Computed values

compound	case	theory	⟨d⟩ of the stretching bonds [angstrom]	bond-parallel Cartesian force constant k$_{∥}$ between the two bonded atoms [eV/Å²]
low-cristobalite SiO$_{2}$(101) (single-silanol coverage: 4.9 nm⁻²)	band of the O-H stretch of OH bonded to Si (one mode per cell) at the reacting site before the step Si-O-H* + HfCl4 → Si-O-HfCl3* + HCl (earlier: SiCl4 binds at O-H and loses Cl as HCl, then H2O replaces the grafted group's Cl with OH, releasing HCl (three times)), 1.6 nm² cell	r2SCAN+rVV10	0.959	51.1